First-principles data

Task: estimate the hybrid DFT (HSE06) result for C on O's site with added H near the interface of amorphous HfO2 on amorphous InGaZnO4 (1.0 Å into the amorphous InGaZnO4 from interface 2) (remark: one site in one model; the passivant doesn't stay bonded at the defect; this method missed its lab check).
Answer: isotropic hyperfine constant a_iso for C-13 on the atom carrying the most spin, charge state +6 455.9 MHz